## NdPt2In7 in I4/mmm, (101) surface
r²SCAN+rVV10 results
surface energy per unit area: 1.16 J m-2

## YAlCO(21-30) surface in P6_3mc, No. 186
r2SCAN results
surface energy per unit area: 1.62 J m-2